{"compound": "ZnInGaO4", "space_group": "R3m", "system": "silicon-on-zinc substitution, ordered model, charge +2, no free-carrier scattering, 1e20 defects/cm³, averaged over directions", "method": "HSE06 (partly with r2SCAN force constants) + T-matrix and Boltzmann transport", "remark": "the same calculation in r2SCAN missed its lab check on dopants that give free carriers; the defect's scattering is probably a little low; the real, disordered material conducts heat much less well", "LTC at 300 K with the defect modelled solely by changes in interatomic force constants [W/(m·K)]": 17.7}
{"compound": "SiMe3F adsorbed on amorphous HfO2 with 6.7 OH per nm²", "system": "coverage 0.84 per nm², intact", "method": "HSE06-D3//r2SCAN+rVV10", "remark": "not checked against measurements; one small patch, and a learned potential made the glass", "ΔE_ads (negative means binding) [eV]": -0.98}
{"compound": "pair of neutral Nb and Sb atoms in vacuum", "system": "lowest electronic state found, relative to the separate atoms", "method": "scalar-relativistic MP2", "remark": "not checked against measurements", "interatomic potential at 0.4 Å [eV]": 5677.0, "interatomic potential at 0.45 Å [eV]": 4060.9, "interatomic potential at 0.5 Å [eV]": 3013.7, "interatomic potential at 0.6 Å [eV]": 1738.3, "interatomic potential at 0.7 Å [eV]": 1017.3, "interatomic potential at 0.8 Å [eV]": 603.4}
{"compound": "amorphous Si3N4 with 4.3×10¹⁴ cm⁻² NH2 and 4.3×10¹⁴ cm⁻² NH", "system": "reaction C6H5S* + H* → PhSH at a full inhibitor layer of benzenethiol (bound by PhSH + NH2* → C6H5S* + NH3; 3.4 per nm²), 1.16 nm² cell", "method": "transition-state theory on ωB97M-V//r2SCAN+rVV10", "remark": "r2SCAN+rVV10 missed its lab check on layers' densities and losses; from a constrained structure, not a true saddle; its edge-sharing tetrahedra may be unusually reactive; one patch of a glass that a learned potential made; the slab has a lower form; with estimated vibrations", "forward Arrhenius activation energy at 250 °C [eV]": 3.01, "log10 of the first-order rate constant of the forward reaction in s⁻¹ at 250 °C": -15.5, "log10 of the rate constant of the reverse reaction in s⁻¹ at 250 °C": 11.1}
{"compound": "gas-phase reaction YBr3 + NH3 → YBr2(NH2) + HBr", "method": "CCSD(T)//PBE0-D3(BJ)", "remark": "not checked against measurements", "reaction enthalpy ΔHr at T = 298 K [kJ/mol]": 110.5}
{"compound": "amorphous indium zinc oxide with an atomic In:Zn ratio of 1:3", "system": "O vacancy (charge +1; the missing O was bonded to 4 Zn; nearest metals Zn at 1.9 Å, Zn at 2.1 Å, Zn at 2.3 Å, Zn at 2.4 Å and Zn at 3.4 Å)", "method": "HSE06", "remark": "not checked against measurements; a learned potential made the glass; the structure isn't a minimum in HSE06; it may ionize in a larger cell", "ΔE vs. the mean of the q+1 and q−1 charge states (state q never stable if ΔE > 0) [eV]": 0.57}
{"compound": "non-crystalline SiCN hydrogenated to 21 at.% H (cell formula Si46N32C26H28)", "system": "reaction Si-N + NH3 → Si-NH2 + H-N of one molecule with one Si-N bond, at one 1.84 Å bond picked for a low transition state, with the attacked Si bonded to 1 N and 3 C, and the leaving N to 3 Si at angles of 84° and 132° to the bond, in the product", "method": "r2SCAN+rVV10", "remark": "the glass is a bond-switching model", "internuclear distance r between the attacked silicon and the leaving nitrogen [Å]": 3.01, "internuclear distance r between the attacked silicon and the nitrogen of the attacking molecule [Å]": 1.74, "distance between the attacking molecule's nitrogen and the transferring hydrogen [Å]": 1.96, "internuclear distance r from the migrating H to the leaving-group N [Å]": 1.02}
{"compound": "a free-standing (011) film of 8 cation layers cut from non-polar orthorhombic (Pbcn) ZrO2", "system": "indexed on a 5.0 × 5.6 × 5.2 Å cell, with 2 H2O taken up on each face per 38 Å² cell", "method": "one-shot HSE06 on r2SCAN+rVV10 orbitals and geometries", "remark": "not checked against measurements", "energy of the parent bulk crystal relative to the bulk monoclinic (P21/c) phase [meV per cation]": 108.6}
{"compound": "gaseous MoO2(OOSi(OSiH3)3)Br", "method": "ωB97X-D3(BJ)", "electric dipole magnitude [D]": 4.28}
{"compound": "Ta(CH3)Cl on the Si-terminated (10-12) surface of TaSi2", "method": "rev-vdW-DF2", "net QTAIM charge on the adsorbate [e]": 0.31, "ΔΦ_ads at an area of 1.53 nm² per adsorbate [eV]": -0.10, "harmonic ν_max of the adsorbate [cm⁻¹]": 2988}
{"compound": "amorphous Al2O3 on (-201) β-Ga2O3", "system": "model's 3 Ga atoms bonded to five O in the β-Ga2O3 in a stack", "method": "PBEsol on HSE06 geometries", "remark": "atoms' shifts narrowly missed their lab check; one small model of the interface; the glass has partly ordered", "mean initial-state Ga 2p binding-energy shift (relative to the mean line inside the β-Ga2O3) [eV]": 0.01, "lowest initial-state Ga 2p binding-energy shift (relative to the mean line inside the β-Ga2O3) [eV]": -0.10, "highest initial-state Ga 2p binding-energy shift (relative to the mean line inside the β-Ga2O3) [eV]": 0.19}
{"compound": "bare cobalt(0001)", "system": "reaction Ta(NMe2)5 → C10H29N5Ta* + H* (by C-H scission; Ta(NMe2)5 = pentakis(dimethylamido)tantalum), 0.84 nm² cell, gas at 10 Pa", "method": "transition-state theory on r2SCAN+rVV10", "remark": "this method missed its lab check on sticking probabilities; assumes that the H is carried off; crowded by its periodic images", "common logarithm of the net per-site reaction rate in s⁻¹ at 150 °C, competition from other reactions ignored": 4.1, "common logarithm of the net per-site reaction rate in s⁻¹ at 250 °C, competition from other reactions ignored": 4.1, "common logarithm of the net per-site reaction rate in s⁻¹ at 350 °C, competition from other reactions ignored": 4.0, "common logarithm of the net per-site reaction rate in s⁻¹ at 450 °C, competition from other reactions ignored": 4.0}
{"compound": "gas-phase protolysis Ni(tmeda)Cl2 + HCOOH → Ni(tmeda)(HCOO)Cl + HCl", "system": "tmeda: tetramethylethylenediamine", "method": "transition-state theory with Eckart tunneling on ωB97M-V//ωB97X-D3(BJ)", "remark": "this method missed its lab check on rates", "log₁₀ of the second-order rate constant (cm³ molecule⁻¹ s⁻¹) in the infinite-pressure limit at 100 °C": -16.6, "log₁₀ of the second-order rate constant (cm³ molecule⁻¹ s⁻¹) in the infinite-pressure limit at 200 °C": -16.3, "log₁₀ of the second-order rate constant (cm³ molecule⁻¹ s⁻¹) in the infinite-pressure limit at 300 °C": -16.1, "log₁₀ of the second-order rate constant (cm³ molecule⁻¹ s⁻¹) in the infinite-pressure limit at 400 °C": -15.9}
{"compound": "gas-phase DEA reaction Ge(SiCl3)Cl3 + e⁻ → Ge(SiCl3)Cl2 + Cl⁻", "method": "PBE0-D3(BJ)//ωB97X-D3(BJ)", "remark": "not checked against measurements", "thermochemical onset at 0 K [eV]": 0.25}
{"compound": "pair of neutral P and Ru atoms in vacuum", "system": "lowest electronic state found", "method": "scalar-relativistic r2SCAN", "energy separation of the two lowest-lying electronic configurations found at an internuclear distance of 1 Å [eV]": 0.79, "energy separation of the two lowest-lying electronic configurations found at an internuclear distance of 1.1 Å [eV]": 0.18, "energy separation of the two lowest-lying electronic configurations found at an internuclear distance of 1.2 Å [eV]": 0.40, "energy separation of the two lowest-lying electronic configurations found at an internuclear distance of 1.3 Å [eV]": 0.88, "energy separation of the two lowest-lying electronic configurations found at an internuclear distance of 1.4 Å [eV]": 0.75, "energy separation of the two lowest-lying electronic configurations found at an internuclear distance of 1.5 Å [eV]": 0.37}
{"compound": "one H atom captured in an O vacancy in a-InGaZnO_x (In:Ga:Zn = 1:4:1)", "system": "charge 0, as a hydroxyl whose O is bonded to Ga at 1.94 Å, In at 2.28 Å, with the next O 2.48 Å from H", "method": "r2SCAN", "remark": "a learned potential made the glass", "R_O-H [Å]": 0.966, "q_Bader(H) [e]": 0.57}